Ti₂WNi (space group Cmmm)
functional: HSE06 hybrid DFT
remark: doubtful: the cells may be in different spin or electronic states, so their differences needn't come from the stated change
B0: 182 GPa

TaMo₂ReSe₈ (space group Pmm2)
functional: HSE06+D3(BJ)
average volume per atom: 19 A^3/atom

Ge2AlTaO6, Bi substituting for Ge in a sheet, 1 in 6
functional: LDA+U
remark: doubtful
conduction band minimum below the vacuum level: 3.5 eV

Zr₅NiZn₄ (space group P4/mmm)
functional: r2SCAN meta-GGA
average volume per atom: 18 A^3/atom

In2Ga2S3Se3 (space group C2)
functional: PET-OMAD-S (machine-learned potential)
B0: 73 GPa

(100) W₇Ag surface (space group Cmmm), 7.9 Å film
functional: HSE06 hybrid DFT
vacuum work function: 4.2 eV

Mg₂Mo₃O₈ (space group P6₃mc), tin incorporated on the magnesium sublattice (Sn_Mg) (6-fold site), 1 in 4
functional: r2SCAN meta-GGA
remark: doubtful: a label or description may not fit the structure that was computed
substitution energy: 3.8 eV

NbS₂Br₂, tellurium incorporated on the bromine sublattice (Te_Br) in a sheet, 1 in 12
functional: r²SCAN+D3(BJ)-ATM
total spin magnetic moment of the cell: 1 Bohr magnetons
maximum spin magnetic moment on a single atom: 0.518 Bohr magnetons

La2IrPd (space group Fm-3m), (110) surface, 10.1 Å film
functional: HSE06 hybrid DFT
remark: doubtful
density of states within about 0.2 eV of the Fermi energy: 0.499 states/eV per atom

MgGa2GeN4 (space group I-42m)
functional: r2SCAN meta-GGA
average volume per atom: 12 A^3/atom

Ta₃W (space group R3̄m), neutral missing tungsten atom (v_W), 32-atom cell, W-rich
functional: r²SCAN+SOC
remark: doubtful: it includes the strain energy of another functional's geometry
E_form: 4.0 eV

Zr₃RhGa₅ (space group P31m), neutral rhodium self-interstitial (Rhᵢ), 27-atom cell, from the pure elements
functional: r²SCAN+rVV10
E_form: 2.4 eV

(001) AuSn₃Sb surface (space group P2₁/c), 17.8 Å film
functional: r2SCAN meta-GGA
vacuum work function: 4.2 eV

nickel dichloride (space group P6₃mc), sheet, 1 layer
functional: MS2
direction-averaged hole mass mh (harmonic mean): 0.831 m_0
maximum spin magnetic moment on a single atom: 1.597 Bohr magnetons

3R-silver indium oxide
functional: GGA-PBEsol
calculated largest eigenvalue gap in the neighborhood of the Fermi level: 0.259 eV
calculated electronic gap between occupied and empty levels: 0.259 eV
experiment: band gap 1.92 eV (α, delafossite)

FeCo₁₁Ni₃Cu₃ (space group Cm), close pair
functional: HISS
remark: doubtful: the run may have ended in a false, metastable or unconverged electronic or spin state
density of states within about 0.4 eV of the Fermi energy: 0.223 states/eV per atom
spin polarization near EF: -8.91 %
total spin magnetic moment of the cell: 53.58 Bohr magnetons
maximum spin magnetic moment on a single atom: 3.298 Bohr magnetons

La2TaNbO8 (space group Cm)
functional: GGA-PBEsol
ΔHf: -3.3 eV atom⁻¹

IrNiCu2 (space group P4mm)
functional: SevenNet-l3i5 (machine-learned potential)
C44: 84.76 GPa
ν_VRH: 0.331
polycrystalline P-wave velocity: 4.229 km/s
vt (polycrystal): 2.128 km/s
ΘD (elastic): 305.9 K

YVO4 (space group C2/c), Ta substituting for Y, 1 in 4
functional: GGA-PBEsol
remark: doubtful: it relaxed to a cell whose proportions differ from the given one's by over 8%
substitution energy: 3.8 eV

(110) Cs₂TaBr₆ surface (space group Fm3̄m), 3.8 Å film
functional: HSE06 hybrid DFT
calculated bandgap energy: 0.0 eV

Sn₂SiSe₃S (space group Cm)
functional: GGA-PBEsol
remark: doubtful: the gap is so narrow that the bands may be inverted
electron band mass: 0.43 m_0

Cu₂ZnSnO₄ (space group Pmm2), indium incorporated on the copper sublattice (In_Cu) (site 1 of 2), 1 in 8
functional: r²SCAN+D3(BJ)-ATM
spin polarization near EF: -22.83 %
total spin magnetic moment of the cell: 2.215 Bohr magnetons
maximum spin magnetic moment on a single atom: 0.607 Bohr magnetons

Sn2Si3 (space group Cm), neutral H interstitial, 30-atom cell
functional: GGA-PBEsol
density of states within about 0.4 eV of the Fermi energy: 0.139 states/eV per atom

(010) YAgSnTe₃ surface (space group P2₁/m), 8.5 Å film
functional: GGA-PBEsol
conduction band minimum below the vacuum level: 4.3 eV